First-principles data

Calculations on a Si atom occupying a Zn lattice site in ZnInGaO4 in R3m (ordered host, 1×10²⁰ defects per cm³ in charge state +2, excluding free-carrier scattering) with PBEsol (partly with r2SCAN force constants) + T-matrix and Boltzmann transport (remark: the same calculation in r2SCAN missed its lab check on dopants that give free carriers; the defect's scattering is probably a little low; the real, disordered material conducts heat much less well) yield a ⟨τph-def⁻¹⟩ at 0.5 THz (IFC perturbation only) of 0.075 ns⁻¹ and a ⟨τph-def⁻¹⟩ at 1 THz (IFC perturbation only) of 1.9 ns⁻¹.